Q: What does HSE06 give for interstitial hydrogen complexed with interstitial carbon in diamond cubic silicon (charge 0, spin 1/2, about C1 symmetry, nucleus: Si with 1 C at 1.89 Å and 3 Si at 2.32 to 2.43 Å, 3.15 Å from the atom with the most spin) (remark: the isotropic part lacks core polarization)?
A: The ²⁹Si HFC A_xx (principal value of smallest magnitude) is -51.0 MHz, the ²⁹Si hyperfine parameter A_2 (principal values ordered by magnitude) is -51.8 MHz and the ²⁹Si principal hyperfine coupling constant of largest magnitude is -56.2 MHz.

Task: estimate the HSE06 result for a vacant silicon site complexed with a magnesium dopant on a silicon site in 4H-silicon carbide (4H polytype, charge +1, spin 3/2, on the quasi-cubic site of Si and the quasi-cubic site of Si, about C1 symmetry, nucleus: Si with 4 C at 1.84 to 1.89 Å, 1.84 Å from the atom with the most spin) (remark: a state with opposed spins is lower; the ground state is unsure; the isotropic part lacks core polarization).
Answer: ²⁹Si HFC A_xx (principal value of smallest magnitude) 11.5 MHz, ²⁹Si hyperfine parameter A_2 (principal values ordered by magnitude) 11.9 MHz and ²⁹Si principal hyperfine coupling constant of largest magnitude 12.5 MHz

Task: estimate the HSE06 result for a titanium dopant on a silicon site in sinoite (disilicon dinitride oxide) (charge -1, spin 1/2, about C1 symmetry, nucleus: Si with 1 O at 1.63 Å and 3 N at 1.67 to 1.74 Å, 3.02 Å from the atom with the most spin) (remark: the isotropic part lacks core polarization).
Answer: ²⁹Si HFC A_xx (principal value of smallest magnitude) -12.3 MHz, ²⁹Si hyperfine parameter A_2 (principal values ordered by magnitude) -12.6 MHz and ²⁹Si principal hyperfine coupling constant of largest magnitude -16.0 MHz

Task: estimate the HSE06 result for a carbon dopant on a silicon site complexed with an aluminum dopant on a silicon site in β-silicon nitride [P63/m] (charge 0, spin 1/2, about C1 symmetry, nucleus: Si with 4 N at 1.71 to 1.75 Å, 3.32 Å from the atom with the most spin) (remark: the isotropic part lacks core polarization).
Answer: ²⁹Si HFC A_xx (principal value of smallest magnitude) 4.70 MHz, ²⁹Si hyperfine parameter A_2 (principal values ordered by magnitude) 6.50 MHz and ²⁹Si principal hyperfine coupling constant of largest magnitude 6.71 MHz

Q: What does HSE06 give for interstitial iron in zinc-blende Si0.5Ge0.5 (an ordered alloy, charge 0, spin 1, about Td symmetry, nucleus: Si with 4 Ge at 2.40 Å, 8.2 Å from the atom with the most spin, mean of 24 alike) (remark: the isotropic part lacks core polarization)?
A: The ²⁹Si HFC A_xx (principal value of smallest magnitude) is 0.90 MHz, the ²⁹Si hyperfine parameter A_2 (principal values ordered by magnitude) is 1.04 MHz and the ²⁹Si principal hyperfine coupling constant of largest magnitude is 1.12 MHz.

Task: estimate the HSE06 result for a germanium dopant on a silicon site complexed with a carbon dopant on an oxygen site in quartz (silica) [P3221] (charge -1, spin 1/2, about C1 symmetry, nucleus: Si with 3 O at 1.63 to 1.65 Å and 1 C at 1.76 Å, 1.76 Å from the atom with the most spin) (remark: the isotropic part lacks core polarization).
Answer: ²⁹Si HFC A_xx (principal value of smallest magnitude) 39.1 MHz, ²⁹Si hyperfine parameter A_2 (principal values ordered by magnitude) 47.5 MHz and ²⁹Si principal hyperfine coupling constant of largest magnitude 49.2 MHz

Task: estimate the HSE06 result for a vacant silicon site in zircon-type hafnium silicate (charge -3, spin 1/2, about Cs symmetry, nucleus: Si with 4 O at 1.62 to 1.63 Å, 3.73 Å from the atom with the most spin) (remark: this charge is never the stable one; the isotropic part lacks core polarization).
Answer: ²⁹Si HFC A_xx (principal value of smallest magnitude) -23.0 MHz, ²⁹Si hyperfine parameter A_2 (principal values ordered by magnitude) -23.2 MHz and ²⁹Si principal hyperfine coupling constant of largest magnitude -31.5 MHz